First-principles data

YbHgF4 (P4/mmm) by r²SCAN => average QTAIM atomic volume of Yb 12.5 Å3, average QTAIM atomic volume of Hg 22.5 Å3, average QTAIM atomic volume of F 13.2 Å3
PdSnSe2 (Pmn21) by r²SCAN => average QTAIM atomic volume of Pd 18.3 Å3, average QTAIM atomic volume of Sn 20.2 Å3, average QTAIM atomic volume of Se 24.9 Å3
Y₂Pt₃AuAl₄ (P4̄m2) by r²SCAN => average QTAIM atomic volume of Y 15.8 Å3, average QTAIM atomic volume of Pt 33.1 Å3, average QTAIM atomic volume of Au 26.7 Å3, average QTAIM atomic volume of Al 7.1 Å3
Sc₅Rh₆Cu (Immm) by r²SCAN => average QTAIM atomic volume of Sc 9.8 Å3, average QTAIM atomic volume of Rh 21.2 Å3, average QTAIM atomic volume of Cu 13.2 Å3
Rb₂MnVS₄ (Fddd) by r2SCAN+rVV10 => average QTAIM atomic volume of Rb 28.9 Å3, average QTAIM atomic volume of Mn 13.2 Å3, average QTAIM atomic volume of V 10.0 Å3, average QTAIM atomic volume of S 34.1 Å3
LaY2Fe (Pnma) by r²SCAN => average QTAIM atomic volume of La 30.3 Å3, average QTAIM atomic volume of Y 24.5 Å3, average QTAIM atomic volume of Fe 32.6 Å3
Ca₃Ag₅Al₆ (Pmmn) by r²SCAN => average QTAIM atomic volume of Ca 14.0 Å3, average QTAIM atomic volume of Ag 28.6 Å3, average QTAIM atomic volume of Al 15.9 Å3
SrAu3Ga2 (C2/m) by r²SCAN => average QTAIM atomic volume of Sr 18.7 Å3, average QTAIM atomic volume of Au 24.7 Å3, average QTAIM atomic volume of Ga 15.8 Å3